DFT results

Within r²SCAN, ordered NiGa$_{0.5}$Al$_{0.5}$ [Fm-3m, cubic] is found to have a nickel 3d occupation number per atom of 9.0, an occupied Ni 3d band center relative to the Fermi level of -2.30 eV, a gallium 4s occupation number per atom of 1.1, an occupied Ga 4s band center relative to the Fermi level of -8.05 eV, a gallium 4p occupation number per atom of 2.5 and an occupied Ga 4p band center relative to the Fermi level of -4.67 eV.
NbP$_2$ [C2/m, monoclinic] was studied in r²SCAN, where its 4d-projected local density of states at the Fermi level per eV per niobium atom equals 0.069 and its 3p-projected local density of states at the Fermi level per eV per phosphorus atom equals 0.025.
Hf$_2$TiNi$_3$PdAs$_4$ [Pm, monoclinic] was studied in r²SCAN, where its ω$_p$ equals 0.88 eV, its root-mean-square Fermi velocity equals 2.19 ×10⁵ m/s, its product of resistivity and mean free path equals 153 ×10⁻¹⁶ Ω m², its lowest plasma frequency ω$_p$ equals 0.66 eV, its ω$_p$,max equals 1.08 eV and its resistivity × MFP along the best axis equals 104 ×10⁻¹⁶ Ω m².
Li2PbSiSe2S2 [C2] was studied in r²SCAN, where its volume per atom equals 22.1 Å^3/atom.
Li$_4$Ni$_3$Ti$_3$Sn$_2$O$_{16}$ [P1, triclinic] was studied in r2SCAN+U, where its energy above the convex hull equals 32 meV per atom, its crystal density equals 4.85 g/cm3 and its formation energy with SOC equals -2.243 eV per atom.
SrMg$_2$GaSi [I4mm, tetragonal] was studied in r²SCAN, where its absolute value of the nuclear quadrupole coupling constant of magnesium equals 3.71 MHz, its highest Mg NQR frequency equals 1.08 MHz, its V$_{zz}$(Ga) equals -1.33 ×10²¹ V/m², its quadrupole asymmetry parameter for gallium equals 0.00, its absolute value of the nuclear quadrupole coupling constant of gallium equals 5.51 MHz and its highest Ga NQR frequency equals 2.75 MHz.
Within r²SCAN, PrCu4Al8 [I4/mmm] is found to have a formation enthalpy of -0.34 eV per atom.
Li$_4$Y$_3$NpSe$_8$ [R-3m, rhombohedral] was studied in r²SCAN, where its volume per atom equals 23.6 Å^3/atom.
Within r²SCAN, Ti$_4$Co$_4$Ge$_7$ [I4/mmm, tetragonal] is found to have an average Bader volume per Ti atom of 10.7 Å3, an average Bader volume per Co atom of 11.7 Å3 and an average Bader volume per Ge atom of 16.6 Å3.
Fe$_2$Al$_9$ [P2$_1$/c, monoclinic] was studied in r²SCAN, where its 3d-projected local density of states at the Fermi level per eV per iron atom equals 0.66 and its 3p-projected local density of states at the Fermi level per eV per aluminum atom equals 0.17.
Ca$_2$SnGeN$_4$ [Pmn2$_1$, orthorhombic] was studied in r²SCAN (remark: elastically unstable), where its C$_{44}$ equals 71.7 GPa, its C$_{55}$ equals 36.2 GPa and its C$_{66}$ equals -22.2 GPa.
Ti$_2$Rh$_3$Pd$_3$ [Pmmm, orthorhombic] was studied in r²SCAN, where its worst-axis resistivity scaling figure of merit ρ$_0$ × λ equals 12.9 ×10⁻¹⁶ Ω m².
Within r²SCAN, Ca2YPtO6 [P21/c] is found to have an yttrium 4d occupation number per atom of 1.3, an occupied Y 4d band center relative to the Fermi level of -3.11 eV, a platinum 5d occupation number per atom of 7.3, an occupied Pt 5d band center relative to the Fermi level of -4.37 eV, an oxygen 2p occupation number per atom of 5.0 and an occupied O 2p band center relative to the Fermi level of -2.64 eV.
NaAg$_2$AlF$_8$ [C2/m, monoclinic] was studied in HSE06, where its theoretical E$_g$^dir equals 2.97 eV.
Within r²SCAN, BaIn$_2$Ga$_4$ [Immm, orthorhombic] is found to have an interband ε$_2$ at 3 eV of 15 and an interband ε$_2$ at 5 eV of 4.6.
Within r2SCAN+rVV10, Rb$_3$CaCe$_2$S$_6$ [C2/m, monoclinic] is found to have a formation enthalpy of -2.05 eV per atom.
Ta$_2$PdAl$_3$ [P6$_3$/mmc, hexagonal] was studied in r²SCAN, where its DOS at the Fermi level equals 0.29 per eV per atom.
Within r2SCAN+U shifted to the HSE06 gap, Ba$_2$MnSi$_2$O$_7$Cl [P4bm, tetragonal] is found to have a long-wavelength refractive index of 1.77, an ε$_{inf}$ of 3.15, a real part of the complex refractive index at 589 nm of 1.80, an optical birefringence (λ → ∞) of 0.038, a double refraction for 589 nm light of 0.045 and an Abbe value of 41.
Mn2Cu3Sb4 [P63/mmc] was studied in r²SCAN, where its net magnetization equals 0.42 T and its spin polarisation P(E$_F$) equals 29 %.
SrY$_3$S$_4$ [Cmmm, orthorhombic] was studied in r²SCAN, where its volume per atom equals 22.4 Å^3/atom.
Within r²SCAN, LaNi$_4$Cu$_8$ [I4/mmm, tetragonal] is found to have a copper 3d occupation number per atom of 9.7 and an occupied Cu 3d band center relative to the Fermi level of -3.05 eV.
La2IrSn3 [Cm] was studied in r²SCAN, where its average Bader volume per La atom equals 23.9 Å3, its average Bader volume per Ir atom equals 28.0 Å3 and its average Bader volume per Sn atom equals 27.8 Å3.
paranatrolite (Na$_2$Al$_2$Si$_3$O$_{10}$·3H$_2$O) was studied in r2SCAN shifted to the HSE06 gap, where its long-wavelength refractive index equals 1.49, its ε$_{inf}$ equals 2.23, its real part of the complex refractive index at 589 nm equals 1.50, its optical birefringence (λ → ∞) equals 0.008, its double refraction for 589 nm light equals 0.008 and its Abbe value equals 78. When Na2Al2Si3O10(H2O)3 (paranatrolite) is measured, the refractive index is 1.493 (at 589 nm, greatest principal value).
SrIr$_4$In$_8$ [I4/mmm, tetragonal] was studied in r²SCAN, where its σ$_{abs}$/V for a small spherical nanoparticle in water at λ = 400–700 nm equals 20 μm²/μm³ and its σ$_{abs}$/V for a small spherical nanoparticle in water at λ = 700–1350 nm equals 6.2 μm²/μm³.